| Compound | Symmetry | Case | Theory | Remark | Result |
|---|---|---|---|---|---|
| monoclinic hafnium(IV) oxide | - | fluorine–indium complex (F_O–In_Hf), charge -1, spin 1/2, on the O site with 3 Hf at a mean 2.08 Å, about C1 symmetry, nucleus: O with 3 Hf at 2.10 to 2.16 Å and 1 In at 2.33 Å, 2.33 Å from the atom with the most spin | r2SCAN on HSE06 geometries | this charge is never the stable one; in a test radical the isotropic part was over 25% off the all-electron value | Fermi contact hyperfine coupling a_iso of ¹⁷O -107 MHz; ¹⁷O dipolar hyperfine coupling T (A∥ = a_iso + 2T) -5.70 MHz |
| nitrogen-doped polar orthorhombic HfO₂ (space group Pca2_1), N on 3.12% of anion sites, compensating V_O on 1.56% of O sites | - | clamped to the polar phase's (001) plane at 0% biaxial strain, in its own lowest orientation, Hf32O61N2 cell | r²SCAN | not checked against measurements | short lattice constant of the pseudocubic cell 5.032 angstrom; intermediate edge length of the pseudocubic cell 5.077 angstrom; longest cell edge in the pseudocubic setting 5.242 angstrom |
| amorphous-phase La₂Si₂O₇ | - | reaction La-O + CH3OH → La-OCH3 + H-O of one molecule with one La-O bond, at one 2.64 Å bond picked as typical, with the attacked La bonded to 8 O, and the leaving O to 1 Si and 3 La at angles of 94°, 98° and 113° to the bond | PBE0-D3(BJ) on r2SCAN+rVV10 geometries | a learned potential made the glass | computed Γ-point band gap of the cell before the molecule is introduced 6.96 eV; computed zone-center band gap of the supercell with the intact molecule next to the reaction site 7.00 eV; computed transition-state band gap at Γ 6.42 eV; computed Eg (supercell, Γ, product state) 6.55 eV |
| gas-phase dissociative ionization e⁻ + WO2(NEt2)2 → WO2(NEt2)⁺ (rearranged) + NEt2 + 2 e⁻ | - | - | B2GP-PLYP-D3(BJ)//ωB97X-D3(BJ) | not checked against measurements | 0 K thermochemical threshold energy 11.72 eV |
| rutile titanium(IV) oxide | #136 | osmium-on-titanium substitution (Os_Ti), net spin 1 μB at charge -1 and 0 μB at charge -2 | HISS | the spin is unsure; a lower electronic state was found; depends on the cell's size; such values missed their lab check | vertical absorption energy for exciting an electron from the defect at charge -2 to the conduction band 0.93 eV |
| non-crystalline In-Zn oxide of metal composition In:Zn = 1:1 | - | In atom (bonded to 5 O; 3.08 Å from the defect) at interstitial H (charge -1; as a hydroxyl; nearest metals Zn at 2.5 Å, Zn at 2.5 Å, In at 2.6 Å, In at 2.9 Å and In at 3.1 Å) | r²SCAN | not checked against measurements; a learned potential made the glass; it may ionize in a larger cell; metals trap two of the electrons, and in HSE06 such forms are almost never as stable as charge +1; includes a lasting rearrangement of the glass; without the cell's charged background, about 0.2 eV higher per unit of positive charge; with the core hole its sign may differ | initial-state In 1s binding energy relative to the average for indium in the defect-free film 0.25 eV; change in the atom's initial-state In 1s binding energy on introducing the defect -0.05 eV |
| α-cristobalite SiO2(101) with 4.9 single silanols per nm² | - | etch step (*O)3Si(CF3) + HCl(g) → (*O)3SiCl + CHF3(g) (HCl replacing CF3), 1.63 nm² cell | HSE06-D3(BJ)//r2SCAN+rVV10 | not checked against measurements | adsorption energy E_ads before reaction (negative = exothermic) -0.40 eV |
| one F atom on free-standing graphene with a trivacancy | - | - | RPBE-D3(0) on r2SCAN+rVV10 geometries | r2SCAN+rVV10 missed the one such barrier measured; only between two bound sites, not for getting free; leaving the opening costs more; partly strain, at r2SCAN+rVV10's lattice constant | activation barrier for migration from the landing site through the 2D layer 0.29 eV |
| an extra Ni atom in amorphous Y2Si2O7 | - | Fermi level at mid-gap | HSE06 on r2SCAN geometries | not checked against measurements; a learned potential made the glass | charge state with the lowest formation energy 2 e |
| amorphous In-Ga-Zn oxide (In:Ga:Zn = 1:3:6) | - | O atom (bonded to 1 In and 3 Zn; 2.89 Å from the defect) at an O vacancy holding one H (charge +1; as H on metal; the missing O was bonded to 4 Zn; nearest metals Zn at 1.8 Å, Zn at 2.1 Å, Zn at 2.7 Å, Zn at 2.8 Å and Ga at 3.5 Å) | HSE06 on r2SCAN geometries | such values missed their lab check; a learned potential made the glass | ¹⁷O NMR quadrupolar coupling parameter C_Q -1.37 MHz |
| non-crystalline Ga-Zn oxide of metal composition Ga:Zn = 1:5 | - | Zn atom (neighbours O at 1.93, 1.95, 1.97 and 2.07 Å; nearest metal Zn at 2.71 Å; 3.67 Å from the defect) at an O vacancy holding one H (charge 0; as H on metal; the missing O was bonded to 4 Zn; nearest metals Zn at 1.8 Å, Zn at 1.9 Å, Zn at 2.1 Å, Zn at 2.4 Å and Zn at 3.6 Å) | r²SCAN | a learned potential made the glass; this form is never the stable one in HSE06 | s-like net spin within the atom's PAW radius 0.003 electrons; on-site p spin magnetisation within the PAW radius 0.002 electrons; net spin of d character in the atom's projector augmented-wave sphere 0.000 electrons |
| beta-gallium sesquioxide | - | iron–hydrogen complex (Fe_Ga–Hᵢ), charge 0, spin 2, on the Ga site with 6 O at a mean 2.00 Å, about C1 symmetry, nucleus: O with 2 Ga at 1.81 to 1.82 Å and 1 Fe at 1.99 Å, 1.99 Å from the atom with the most spin | HSE | - | smallest-magnitude principal value of the ¹⁷O hyperfine tensor -10.6 MHz; ¹⁷O principal hyperfine coupling constant (middle by magnitude) -12.1 MHz; ¹⁷O HFC principal value Aii (greatest in magnitude) -14.5 MHz; core-polarisation term of the isotropic ¹⁷O HFCC 1.28 MHz |
| tetragonal strontium titanium trioxide | - | rhenium-on-titanium substitution (Re_Ti), charge 0, spin 3/2, about C4h symmetry | HSE | some of the distortion may be the host's own | total oxygen spin population 0.65 electrons; total rhenium spin population 1.96 electrons; total strontium spin population 0.02 electrons; total titanium spin population 0.37 electrons |
| molybdenum monocarbide | #187 | vacancy-mediated zirconium diffusion, on Mo's site, paired with a vacancy of Mo | PBEsol on r2SCAN geometries | not checked against measurements | vacancy–solute binding energy, positive for attraction 0.52 eV |
| non-crystalline In-Zn oxide of metal composition In:Zn = 1:3 | - | H atom (of a hydroxyl; nearest O at 0.977 and 1.96 Å; its O has Zn at 2.03 Å (which has 5 O), In at 2.23 Å (5 O)) at two interstitial H from a split H2 (charge 0; as one H on metal and a hydroxyl; the metals nearest to either H are Zn at 1.6 Å, Zn at 1.7 Å, Zn at 2.5 Å, Zn at 2.5 Å and In at 2.7 Å) | r²SCAN | such values missed their lab check, which had only other elements; a learned potential made the glass; includes a lasting rearrangement of the glass | C_Q (e²qQ/h) of ²H 0.261 MHz; asymmetry ηQ of the quadrupole coupling tensor 0.01 |
| elementary step Pt(CH₂CHCH₂)₂* + H* → Pt(CH₂CHCH₂)* + CH₃CHCH₂* on Pt(111) | - | - | RPBE//rev-vdW-DF2 | this method puts whole depositions too far uphill | ΔEr (each adsorbed species calculated separately) -0.37 eV |
| the reaction TaCl5* → TaCl4* + Cl* on Si-terminated TaSi2(10-12) precovered with 13.8 H per nm² | - | 1.53 nm² cell | rev-vdW-DF2 | this method missed its lab check on clean surfaces' barriers; the surface itself rearranges; it binds differently on the clean surface | transition-state energy relative to that on the clean surface, both referenced to the gas phase 1.55 eV |
| amorphous In-Ga-Zn oxide (In:Ga:Zn = 2:3:1) | - | O atom (bonded to 3 Ga; 3.23 Å from the defect) at interstitial H (charge +1; as a hydroxyl; nearest metals Ga at 2.4 Å, Ga at 2.5 Å, In at 2.7 Å, Ga at 2.9 Å and Ga at 3.0 Å) | LAK on r2SCAN geometries | such values missed their lab check; a learned potential made the glass | ¹⁷O NMR quadrupolar coupling parameter C_Q 5.35 MHz |
| non-crystalline In-Ga oxide of metal composition In:Ga = 2:1 | - | O atom (neighbours Ga at 1.93 Å (which has 4 O), In at 2.11 Å (5 O), In at 2.28 Å (6 O), In at 2.44 Å (6 O)), defect-free, quenched sample 6, 1 eV broadening, energy scale calibrated to ZnO's measured peak | LAK with a full core hole on r2SCAN geometries | such values missed their lab check; a learned potential made the glass | X-ray absorption onset E_onset at the O K edge (0.25 Mb criterion) 531.96 eV; intensity-weighted mean energy of the O K-edge absorption (528–548 eV) 538.36 eV; O K-edge XAS peak position (1st of 2 peaks) 533.5 eV; O K-edge NEXAFS peak energy (2nd peak out of 2) 539.3 eV |
| Mn_2 on clean RuAl(110) | - | lowest form found, unreacted with the surface | RPBE | the same calculation in r2SCAN+rVV10 missed its lab check | binding energy per atom relative to isolated adatoms (positive = bound) 0.07 eV; dissociation energy for loss of one atom as an isolated adatom 0.13 eV; cluster binding energy per atom with respect to atoms in vacuum (> 0 if bound) 3.03 eV |
| reaction MoH2Cp2* → MoH2(Cp)* + (Cp)* on Si-terminated tetragonal MoSi2(112) precovered with 4.8 CH3 per nm² | - | 1.65 nm² cell | optB88-vdW//rev-vdW-DF2 | the same calculation in rev-vdW-DF2 missed its lab check on clean surfaces' barriers; the surface itself rearranges; the layer rearranges into a higher form than its reference, and a lower one may exist; DFT didn't follow the whole path; it binds differently on the clean surface; the clean surface's value is doubtful | transition-state energy relative to that on the clean surface, both referenced to the gas phase 2.27 eV |
| otherwise Cl-covered Si(001)-2×1 | - | reaction P(SiH3)3(g) → P(SiH3)2* + SiH3* (dissociative adsorption) at the two atoms of one dimer (bare Si and bare Si), 2.36 nm² cell | HSE06-D3(BJ)//r2SCAN+rVV10 | r2SCAN+rVV10 missed its lab check on barriers | E_act (adsorbed reactants → TS) 0.32 eV; relative energy of the TS (separated reactants = 0) -1.38 eV; reverse activation energy 1.16 eV; overall energy barrier (largest rise from any state to a subsequent one) 0.32 eV |
| aluminium nitride | - | gallium–vacancy complex (Ga_Al–V_Al), charge -1, spin 1, about C1 symmetry, nucleus: Ga with 4 N at 1.91 to 1.95 Å, part of the defect, 3.78 Å from the atom with the most spin | HSE | the isotropic part lacks core polarization | A_iso(⁶⁹Ga) -45.3 MHz; anisotropic part (A∥ − a_iso)/2 of the ⁶⁹Ga hyperfine interaction 1.69 MHz |
| Ru(CH₃)(CO)₂* → Ru(CO)₂* + CH₃* on Ru(0001) | - | - | rev-vdW-DF2 | - | length of the breaking Ru-C bond in the transition state 2.17 angstrom; magnitude of the imaginary vibrational wavenumber at the saddle point, slab kept rigid 146 cm-1; net charge on the adsorbate at the saddle point (Bader partitioning) -0.93 e; ΔZPE‡ (forward) -0.02 eV |